Calculated properties

At the GGA-PBEsol level, BeS₄Zn₃ [Amm2, No. 38] shows a polycrystalline shear wave velocity of 3.191 km/s and a Debye temperature Θ_D from the average sound velocity of 405.3 K. At the PET-OMAD-S (machine-learned potential) level, ordered TiPtSn₀.₂₅Si₀.₇₅ [P4̄3m, No. 215] shows a polycrystalline shear wave velocity of 2.664 km/s and a Debye temperature Θ_D from the average sound velocity of 343.4 K. At the r2SCAN meta-GGA level, ordered In₀.₅Al₀.₅P₀.₂₅Sb₀.₇₅ [P4̄m2, No. 115] shows a polycrystalline shear wave velocity of 2.519 km/s and a Debye temperature Θ_D from the average sound velocity of 269.0 K. At the PET-OMat-S (machine-learned potential) level, Ti6NbMo2Ni3 [Cmmm] shows a polycrystalline shear wave velocity of 2.421 km/s and a Debye temperature Θ_D from the average sound velocity of 329.7 K. At the PET-OMat-S (machine-learned potential) level, Ta4Nb2Mo [Cmmm] shows a polycrystalline shear wave velocity of 2.293 km/s and a Debye temperature Θ_D from the average sound velocity of 290.7 K. At the HSE06 hybrid DFT level, GaB2As2Sb [P3m1] shows a polycrystalline shear wave velocity of 3.708 km/s and a Debye temperature Θ_D from the average sound velocity of 464.4 K. At the PET-MAD-S 1.6 (machine-learned potential) level, C₃SiW₄ [Fmm2, No. 42] shows a polycrystalline shear wave velocity of 3.451 km/s and a Debye temperature Θ_D from the average sound velocity of 503.9 K. According to HSE06 hybrid DFT, MnNi₂Pt [P4/mmm, No. 123] has a polycrystalline shear wave velocity of 2.338 km/s and a Debye temperature Θ_D from the average sound velocity of 328.6 K. According to DFT-LDA, In3GaSbPAs2 [Cm] has a polycrystalline shear wave velocity of 2.267 km/s and a Debye temperature Θ_D from the average sound velocity of 251.3 K. At the GGA-PBEsol level, ordered FrKBr₀.₅Cl₁.₅ [Pm, No. 6] shows a polycrystalline shear wave velocity of 1.362 km/s and a Debye temperature Θ_D from the average sound velocity of 134.7 K. According to SevenNet-l3i5 (machine-learned potential), LaLuO₈Ta₂ [C2, No. 5] has a polycrystalline shear wave velocity of 2.635 km/s and a Debye temperature Θ_D from the average sound velocity of 373.1 K. According to GGA-PBEsol, AgAuZnSiTe4 [I-4] has a polycrystalline shear wave velocity of 1.627 km/s and a Debye temperature Θ_D from the average sound velocity of 177.6 K.